First-principles data

Q: What does r2SCAN meta-GGA give for Hf at the fcc Cu Σ9 (221)[1-10] symmetric tilt GB (solute at its minimum-energy site, area per solute 0.77 nm²)?
A: The solute-to-nearest-Cu distance for the Hf solute is 2.49 angstrom, the atoms-in-molecules (AIM) charge of the Hf solute atom is 1.65 e and the volume of the Voronoi polyhedron around the Hf solute is 14.3 Å³.